Crystal	Space group	Functional	Result
Hf2CTe	No. 160	DFT (PBEsol)	electronic DOS in a window of about ±0.4 eV centered on the Fermi energy 0.174 states/eV per atom
HfCo4Zn	No. 216	HSE03	electronic DOS in a window of about ±0.4 eV centered on the Fermi energy 0.446 states/eV per atom; spin polarization near the Fermi level -14.00 %; maximum local spin moment 1.955 μ_B